First-principles data

crystal & symmetry & system & functional & remark & result \\
\hline
elementary step *NO → *N + *O on Ru(10$\bar{1}$5) & - & - & optB88-vdW//rev-vdW-DF2 & not checked against measurements & reaction energy (each species adsorbed separately) -2.12 eV \\
Mo(110), with half a layer of O in threefold hollows (2×1) & - & reaction H2 → H* + H* (with one H going to the surface's O), 1.12 nm² cell, gas at 10 Pa & transition-state theory on optB88-vdW//r2SCAN+rVV10 & r2SCAN+rVV10 missed its lab check on barriers; with estimated vibrations & log10 of the rate constant of the reaction from the adsorbed state in s⁻¹ (250 °C) 6.7 \\
monoclinic HfO$_2$ & No. 14 & N interstitial defect (N$_{\mathrm{i}}$), charge +2, C1 symmetry, local vibrational mode: the 2nd highest of 2, an asymmetric O-N-O stretch & r²SCAN & its lab check passed, but had no case like this & harmonic wavenumber 918 cm-1; harmonic wavenumber (¹⁵N in place of ¹⁴N at the defect's N) 900 cm-1 \\
clean Co(0001) & - & surface Co atom (bonded to H and 9 Co, and to Si of the adsorbate; 0.1 Å above the adsorbate-free surface's top heavy atom) beside reacted SiH(NMe2)3 (split into C6H18N3Si (on Co) and H (on Co)), coverage 1.19 × 10¹⁴ cm⁻² & r2SCAN on r2SCAN+rVV10 geometries & other products may be lower & Bader charge of Co (ground state) -0.14 e; Bader charge of Co (with the core hole, counting its charge) -0.19 e; local spin moment of Co (ground state) 1.43 μB; local spin moment of Co (with the core hole) 0.21 μB \\
thallium-doped germanium (Fd-3m) with a substitutional dopant concentration of 6.8×10²⁰ cm⁻³ (1.56 at.%) & - & periodic dopants in the neutral charge state, undoped r2SCAN lattice vectors, spin-orbit effects omitted, bottom of the conduction band taken at L & HSE06 on r2SCAN geometries & not checked against measurements & energy of the conduction valley at Γ relative to the band edge (undoped host) -0.042 eV; change on doping in the energy of the conduction valley at Γ relative to the band edge 0.002 eV; energy of the conduction valley at 0.81 of the way from Γ to X relative to the band edge (undoped host) 0.322 eV; change on doping in the energy of the conduction valley at 0.81 of the way from Γ to X relative to the band edge -0.004 eV \\
gas-phase dissociative ionization e⁻ + AlCl(OSiMe3) → AlCl⁺ + OSiMe3 + 2 e⁻ & - & - & CCSD(T)//ωB97X-D3(BJ) & not checked against measurements & thermochemical threshold energy at 0 K 12.99 eV \\
Si & - & N-vacancy complex (NSi–VSi), net magnetization 0 μB (q = +1), 1 μB (q = 0) & DD-r2SCAN & such values missed their lab check & vertical emission energy if radiative (electron capture at charge +1) 0.74 eV; vertical photoionization energy (electron release from charge 0) 1.12 eV; vertical photoionization energy (hole release from charge +1) 0.41 eV \\
EtOH adsorbed on hydroxylated bixbyite In2O3(111), with 3.4 bridging OH per nm² & - & not dissociated, surface concentration 0.56E14 cm-2 & r2SCAN+rVV10 & - & shortest bond from adsorbate O to surface In 2.26 Å; shortest hydrogen bond (O-H···O, from the adsorbate's H to the acceptor) 1.54 Å; largest change in O-H bond length on adsorption 0.059 Å; largest change in C-O bond length on adsorption 0.012 Å \\
cubic diamond (C) & - & N interstitial defect (N$_{\mathrm{i}}$), -1 charge state, excluding phonon scattering by free carriers & PBEsol (partly with r2SCAN force constants) + T-matrix and Boltzmann transport & the same calculation in r2SCAN missed its lab check on dopants that give free carriers; from a small supercell, whose images affect the defect strongly & threshold defect concentration (lowering the lattice thermal conductivity at 300 K by 10%) 3.1e+18 cm⁻³; threshold defect concentration (lowering the lattice thermal conductivity at 300 K by 50%) 4.7e+19 cm⁻³ \\
a-Al$_2$O$_3$ (7.2 OH/nm²) & - & MoCl5 adsorbed on a full inhibitor layer of 1,2,4-triazole (bound by triazole + OH* → C2H2N3* + H2O; 2.7 per nm²), simulation cell cross-section 1.11 nm² & rev-vdW-DF2//r2SCAN+rVV10 & not checked against measurements; one patch of a glass that a learned potential made; the slab has a lower form & molecular adsorption energy (negative if bound) -1.53 eV \\
the gas-phase dissociation Al(allyl)Me2 → Al(allyl)Me + CH3 & - & - & ωB97M-V//ωB97X-D3(BJ) & not checked against measurements & bond dissociation energy at 0 K 3.51 eV \\
RhO(CH$_2$CHCH$_2$)* fragmentation step giving RhO* + CH$_2$CHCH$_2$* on an Rh(111) slab & - & - & RPBE//rev-vdW-DF2 & this method puts whole depositions too far uphill & reaction energy (each species adsorbed separately) 0.70 eV \\
PtCd & P4/mmm & - & r²SCAN & not checked against measurements & ballistic conductance per area (across the (001) plane) 0.765 ×10¹⁵ S/m²; ballistic conductance per area (across the (100) plane) 0.656 ×10¹⁵ S/m²; ballistic conductance per area (across the (110) plane) 0.599 ×10¹⁵ S/m²; ballistic conductance per area (across the (101) plane) 0.668 ×10¹⁵ S/m²; ballistic conductance per area (across the (111) plane) 0.640 ×10¹⁵ S/m²; ballistic conductance per area (mean over all planes) 0.664 ×10¹⁵ S/m² \\
gaseous pentamethylcyclopentadiene (C5Me5H) & - & C atom (bonded to 3 H and C; C-C 1.49 Å; the higher in binding energy of 2 such; one of 2 alike), free molecule & r2SCAN on r2SCAN+rVV10 geometries & - & Bader charge of C (ground state) -0.01 e; Bader charge of C (with the core hole, counting its charge) -1.13 e \\
gas-phase reaction AsH2(NEt2) → AsH2(NHEt) + C2H4 & - & - & transition-state theory on r2SCAN-D4//PBE0-D3(BJ) & not checked against measurements & log10 of the high-pressure rate constant in s⁻¹ (200 °C) -14.6; log10 of the high-pressure rate constant in s⁻¹ (300 °C) -9.7; log10 of the high-pressure rate constant in s⁻¹ (400 °C) -6.2 \\
WC & No. 187 & Ag$_{\mathrm{i}}$ diffusion & r²SCAN & - & Bader charge of Ag (in the lowest state) -0.41 e; magnetic moment of Ag (in the lowest state) 0.0 μB; relaxation volume (in the lowest state) 19.7 Å³; shortest Ag-C distance (in the lowest state) 2.02 Å; shortest Ag-W distance (in the lowest state) 2.34 Å \\
isolated neutral F–Se diatomic system & - & ΔE = E$_{pair}$ − ΣE_atom, lowest electronic state identified & scalar-relativistic LDA & not checked against measurements & interaction energy (1 Å apart) 36.82 eV; interaction energy (1.1 Å apart) 18.39 eV; interaction energy (1.2 Å apart) 7.746 eV; interaction energy (1.3 Å apart) 1.646 eV; interaction energy (1.4 Å apart) -1.782 eV; interaction energy (1.5 Å apart) -3.624 eV \\
BPSG with an atomic ratio B:P:Si = 3:2:14 (modeled as Si$_{28}$B$_6$P$_4$O$_{75}$) & - & reaction P=O + H2O → P(OH)-OH of one molecule with one P=O bond, for one 1.46 Å P=O bond chosen for a low-energy transition state, attacked P bonded to 4 O, double-bonded O to 1 P & PBE0-D3(BJ) on r2SCAN+rVV10 geometries & the same calculation in r2SCAN+rVV10 missed its lab check on reaction energies; the glass is a bond-switching model; other bonds change too & reaction energy (from the free gas and the empty glass, negative if favourable) -0.04 eV \\
BaGe3 & P63/mmc & r2SCAN structure & r²SCAN & - & product ρλ of resistivity and mean free path (constant mean free path, along a) 43.2 ×10⁻¹⁶ Ω m²; product ρλ of resistivity and mean free path (constant mean free path, along c) 8.12 ×10⁻¹⁶ Ω m²; product ρλ of resistivity and mean free path (constant mean free path, from the conductivity's mean over directions) 17.7 ×10⁻¹⁶ Ω m² \\
YRhIn & No. 189 & cell and coordinates from the r²SCAN meta-GGA & PBEsol + Boltzmann transport with a constant mean free path & not checked against measurements & transverse orbital magnetoresistance Δρ/ρ (averaged over three axes, with field times mean free path at 100 T nm) 3.3 %; transverse orbital magnetoresistance Δρ/ρ (averaged over three axes, with field times mean free path at 1000 T nm) 60 %; longitudinal orbital magnetoresistance Δρ/ρ (averaged over three axes, with field times mean free path at 100 T nm) 2.0 %; longitudinal orbital magnetoresistance Δρ/ρ (averaged over three axes, with field times mean free path at 1000 T nm) 32 % \\
Si-Si bond cleavage in Si(OH)$_2$F-SiH$_3$ (a cluster model of silicon) by HF in aqueous solution & - & 1 M etchant, 3 more waters treated explicitly, associative channel & ωB97M-V/SMD//B3LYP-D4 & this method missed its lab check & gas-phase electronic part of the Gibbs energy barrier at 25 °C 91.4 kJ/mol; continuum solvation part of the Gibbs energy barrier at 25 °C -60.8 kJ/mol; zero-point part of the Gibbs energy barrier at 25 °C 3.5 kJ/mol; thermal enthalpy part of the Gibbs energy barrier at 25 °C 0.1 kJ/mol; entropic (-TΔS) part of the Gibbs energy barrier at 25 °C 47.4 kJ/mol \\
a-TiO$_2$ (4.1 OH/nm²) & - & tricarbonyl(trimethylenemethane)ruthenium adsorbed on a full inhibitor layer of bis(dimethylamino)dimethylsilane (bound by SiMe2(NMe2)2 + H* → SiC4H12N* + C2H7N; 2.0 per nm²), simulation cell cross-section 1.46 nm² & optB88-vdW//r2SCAN+rVV10 & not checked against measurements; one patch of a glass that a learned potential made & molecular adsorption energy (negative if bound) -0.79 eV \\
alpha-quartz SiO$_2$ & - & complex formed by a C substitutional on O and a N substitutional on O (CO–NO), charge 0, spin 1/2, about C1 symmetry, nucleus: Si with 4 O at 1.61 Å, 4.4 Å from the atom with the most spin & DD-PBE0 on HSE06 geometries & - & net spin on the atom (in its Voronoi cell) 0.002 electrons \\
amorphous In-Ga-Zn oxide (In:Ga:Zn = 1:1:4) & - & Zn atom (bonded to 4 O; 3.58 Å from the defect) at an O vacancy (charge 0; the missing O was bonded to 1 In, 1 Ga and 1 Zn; nearest metals Ga at 1.4 Å, In at 1.8 Å, Zn at 2.5 Å, In at 3.5 Å and In at 3.5 Å) & HSE06 on r2SCAN geometries & such values missed their lab check; a learned potential made the glass & quadrupole coupling C_Q of ⁶⁷Zn 25.2 MHz \\